| crystal | case | functional | remark | (+4/+3) charge transition level above the VBM of amorphous InGaZnO4 [eV] |
|---|---|---|---|---|
| O-site N near the a-SiO2/a-InGaZnO4 interface | a-InGaZnO4 side, 2.5 Å from interface 1, local coordination 1 Ga + 1 In + 1 Zn | DFT-r2SCAN | one site in one model; a metastable level in HSE06; the glass itself may hold the carrier; a nearby site is lower; a lower state of another sort isn't counted; includes a wider rearrangement of the stack; not converged with the cell's size; an unsure charge correction; the same calculation in HSE06 missed its lab check | 0.94 |